Computed values

tetragonal (P42/nmc) HfO2 with Al on 12.5% of the cation sites, Si on 6.25% of the cation sites and compensating vacancies on 3.12% of the O sites, stress-free, one quasi-random Hf26Al4Si2O62 cell / r2SCAN+rVV10 (remark: the tetragonal cell is distorted, and is tetragonal only on average) / mean bond distance of Al to its bonded neighbours 1.843 angstrom
aluminum-doped HfO2, monoclinic P21/c polymorph, 12.5% cation-site substitution, 3.12% of O sites vacant as compensation, film constrained in plane to the (111) net of the polar phase, biaxially strained by +2%, own lowest-energy orientation, alloy modeled by one Hf28Al4O62 SQS / r2SCAN+rVV10 (remark: the monoclinic phase is strongly distorted) / mean bond distance of Al to its bonded neighbours 1.854 angstrom